Formula & Space group & System & Method & Remark & Surface energy γ [J m-2] \\
\hline
Ba$_5$Al$_6$O$_{14}$ & #36 & (111) slab & r²SCAN & - & 0.84 \\
Cs$_5$Te$_3$ & #87 & (001) slab & r²SCAN & may be polar & 0.21 \\
Ca$_3$CrS$_5$ & #193 & (10$\bar{1}$2) slab & r²SCAN & - & 0.68 \\
Ta$_7$Mo$_5$ & #65 & (061) slab & r²SCAN & - & 2.81 \\
HfCrB$_4$ & #65 & (021) slab & r²SCAN & - & 2.87 \\
η-carbide-type Zr$_3$Zn$_3$O & - & (100) slab & r²SCAN & - & 1.77 \\
Sc$_5$SbTe$_4$ & #166 & (01$\bar{1}$5) slab & r²SCAN+rVV10 & - & 0.92 \\
ZrAl3-type Pd$_3$In & - & (112) slab & r²SCAN & - & 1.49 \\
WCl$_4$ & #12 & (11$\bar{2}$) slab & r²SCAN+rVV10 & - & 0.25 \\
Mo$_3$Mn$_3$B$_4$ & #38 & (013) slab & r²SCAN & - & 2.98 \\
chalcopyrite MgSiAs2 & I-42d & (110) surface & r²SCAN & - & 0.73 \\
Ca$_3$N$_2$ & #164 & (0001) slab & r²SCAN & - & 0.36 \\
Lu$_2$BC$_2$ & #139 & (110) slab & r²SCAN & - & 1.34 \\
Tb2TeS2 & Pnma & (100) surface & r²SCAN & - & 0.49 \\
NbW$_4$ & #12 & (11$\bar{1}$) slab & r²SCAN & - & 3.78 \\
Sc$_3$SbSe$_2$ & #15 & (131) slab & r²SCAN & - & 0.47 \\